Formula  Space group  System  Functional  Result
aluminum hafnium oxide (Al2HfO5)  No. 15  -  DFT (r2SCAN)  lowest zone-centre optic mode frequency (negative when imaginary) 101.9 cm-1; mean high-frequency relative permittivity 3.599; polarization-averaged long-wavelength refractive index 1.897
GeSi7  Cm  -1.6% biaxial strain in the (001) plane  DFT-PBEsol  lowest zone-centre optic mode frequency (negative when imaginary) 82.62 cm-1
intermetallic NbCu3  No. 221  -  rVV10  lowest zone-centre optic mode frequency (negative when imaginary) 89.94 cm-1
intermetallic TaTi2W3  No. 38  -  PET-OMAD-S (machine-learned potential)  lowest zone-centre optic mode frequency (negative when imaginary) 120.1 cm-1
zinc gallium oxide (Zn2Ga2O5)  No. 160  +3% biaxial strain in the (10-10) plane  MACE-MPA-0 (machine-learned potential)  lowest zone-centre optic mode frequency (negative when imaginary) 48.93 cm-1
Ru2La2GeSi  No. 99  -  hybrid DFT (HSE06)  lowest zone-centre optic mode frequency (negative when imaginary) 98.33 cm-1
intermetallic Hf4Mn  No. 87  -  DFT-PBEsol  lowest zone-centre optic mode frequency (negative when imaginary) 44.07 cm-1
KClF2  No. 166  -  DFT-PBEsol  lowest zone-centre optic mode frequency (negative when imaginary) 92.95 cm-1; mean high-frequency relative permittivity 2.085; polarization-averaged long-wavelength refractive index 1.444; optical anisotropy Δn (n_e − n_o) 0.264
Al3GaB2P6  No. 156  -  DFT (r2SCAN)  lowest zone-centre optic mode frequency (negative when imaginary) 65.87 cm-1; Tr(κ_L)/3 at 300 K 22.85 W/(m K); κ_L (⊥ c, 300 K) 26.61 W/(m K); orientation-averaged phonon thermal conductivity at 300 K for isotopically pure material 23.16 W/(m K)
CGe2Si2  Imm2  -  GFN1-xTB (tight binding)  lowest zone-centre optic mode frequency (negative when imaginary) 65.12 cm-1
Si3CSn2  No. 44  -0.75% biaxial strain in the (100) plane  DFT-PBEsol  lowest zone-centre optic mode frequency (negative when imaginary) 53.82 cm-1
Nb2Ta2CN  No. 156  +2% biaxial strain in the (0001) plane, other dimensions held  DFT-PBEsol  lowest zone-centre optic mode frequency (negative when imaginary) 68.67 cm-1
Al4CdSb4S  No. 160  -  DFT-PBEsol  lowest zone-centre optic mode frequency (negative when imaginary) 32.36 cm-1
intermetallic TiCu2Pt  No. 99  -  MACE-MPA-0 (machine-learned potential)  lowest zone-centre optic mode frequency (negative when imaginary) 92.76 cm-1
BFCl2  No. 63  at 1.5 GPa  optB88-vdW  lowest zone-centre optic mode frequency (negative when imaginary) 54.13 cm-1
gamma-CuTi-type AgTi  -  +0.8% uniaxial strain along [110]  DFT (r2SCAN)  lowest zone-centre optic mode frequency (negative when imaginary) 90.87 cm-1
intermetallic RhPt5  No. 12  +3.6% uniaxial strain along [100], other dimensions held  DFT-PBEsol  lowest zone-centre optic mode frequency (negative when imaginary) 79.45 cm-1
barium niobium oxide (BaNb2O6)  No. 55  -  N12  lowest zone-centre optic mode frequency (negative when imaginary) -30.09 cm-1
intermetallic CaIrCuZn  No. 160  -  DFT (r2SCAN)  lowest zone-centre optic mode frequency (negative when imaginary) 84.18 cm-1
intermetallic MnCo2In  No. 225  -  DFT-PBEsol  lowest zone-centre optic mode frequency (negative when imaginary) 202.0 cm-1
TaZrCrMo3  R3m  -  PET-OMat-S (machine-learned potential)  lowest zone-centre optic mode frequency (negative when imaginary) 122.0 cm-1
molybdenum niobium nitride (MoNb2N3)  No. 8  -  DFT-PBEsol  lowest zone-centre optic mode frequency (negative when imaginary) 215.6 cm-1; total EPC strength λ 0.444; mean free path l_e of conduction electrons at 300 K 5.942 nm
cadmium mercury zinc selenide (Cd2HgZn2Se5)  No. 160  -  DFT-PBEsol  lowest zone-centre optic mode frequency (negative when imaginary) 21.94 cm-1; Tr(κ_L)/3 at 300 K 1.848 W/(m K)
zinc-blende CdTe  No. 216  +1.6% uniaxial strain along [110], other dimensions held  DFT (LDA)  lowest zone-centre optic mode frequency (negative when imaginary) 145.8 cm-1
strontium bismuth oxide (SrBi2O4)  No. 12  +1% uniaxial strain along [001]  r²SCAN+D3(BJ)  lowest zone-centre optic mode frequency (negative when imaginary) 34.71 cm-1
intermetallic In4Co  No. 139  -  SevenNet-l3i5 (machine-learned potential)  lowest zone-centre optic mode frequency (negative when imaginary) 18.25 cm-1
intermetallic PdAgZnIn  No. 216  -  hybrid DFT (HSE06)  lowest zone-centre optic mode frequency (negative when imaginary) 97.21 cm-1
cobalt nickel tungsten arsenide (CoNiW2As4)  No. 164  -  hybrid DFT (HSE06)  lowest zone-centre optic mode frequency (negative when imaginary) 84.14 cm-1
Al5AsSb4  R3m  +2% uniaxial strain along [1-100]  PET-OMat-S (machine-learned potential)  lowest zone-centre optic mode frequency (negative when imaginary) 37.73 cm-1
calcium iron oxide (CaFeO4)  No. 82  on the lattice of CaRuO4  SevenNet-0 (machine-learned potential)  lowest zone-centre optic mode frequency (negative when imaginary) 73.09 cm-1
alpha-GeTe  R3m  +1% uniaxial strain along [1-100], other dimensions held  DFT-PBEsol  lowest zone-centre optic mode frequency (negative when imaginary) 69.30 cm-1
zirconium mercury nitride (Zr2HgN)  No. 63  on the lattice of Zr2ZnN  DFT (r2SCAN)  lowest zone-centre optic mode frequency (negative when imaginary) 54.07 cm-1